Simulation summary

Sc3Cu4 [#139] / HISS / computed bandgap 0.00 eV
CdZnSSe [#186] / HSE / enthalpy of formation -0.81 eV atom⁻¹
FeMn3Pd3 [#1] / HSE (remark: doubtful: it includes the strain energy of another functional's geometry) / enthalpy of formation -0.16 eV atom⁻¹
Ga7P3AsSb3 [#44], in the In7P3AsSb3 lattice / OFR2 (remark: doubtful: the cells may differ in a second way, such as a distortion that only some of them made, so their differences needn't come from the stated change) / DOS within ~0.4 eV of E_F 0.523 states/eV per atom